Computed values

* hexagonal Ga2S3 in P61, interstitial H, in the growth that favours it most: r2SCAN with HSE06 band edges formation energy with Fermi level at valence band top (charge +1) -0.35 eV, formation energy with Fermi level at valence band top (charge -1) 3.71 eV
* Cd4TeSe3 in P-43m, Se(Cd) defect, in the growth that favours it most: r2SCAN+rVV10 with HSE06 band edges (remark: further charges may be stable) formation energy with Fermi level at valence band top (charge +2) 1.68 eV, formation energy with Fermi level at valence band top (charge +1) 1.76 eV, formation energy with Fermi level at valence band top (charge 0) 2.08 eV, formation energy with Fermi level at valence band top (charge -1) 3.52 eV, formation energy with Fermi level at valence band top (charge -2) 4.83 eV
* orthorhombic LaScO3, Vac(La) defect, in the growth that favours it most: r2SCAN with HSE06 band edges formation energy with Fermi level at valence band top (charge +3) 2.96 eV, formation energy with Fermi level at valence band top (charge +2) 3.11 eV, formation energy with Fermi level at valence band top (charge +1) 3.88 eV, formation energy with Fermi level at valence band top (charge 0) 5.25 eV, formation energy with Fermi level at valence band top (charge -1) 6.42 eV, formation energy with Fermi level at valence band top (charge -2) 7.35 eV
* BaSi7N10 in Pc, O(N) defect, site 2a at 0.22 0.16 0.34, in the growth that favours it most: r2SCAN with HSE06 band edges formation energy with Fermi level at valence band top (charge +1) -2.17 eV, formation energy with Fermi level at valence band top (charge 0) 2.21 eV, formation energy with Fermi level at valence band top (charge -1) 6.36 eV